DFT results

We ran DFT (PBE) on ZnK3Cs3Se4 (P6_3mc) and found that its ΔE_mix vs. P63mc K6ZnSe4 and P63mc Cs6ZnSe4 is 17.86 meV atom⁻¹.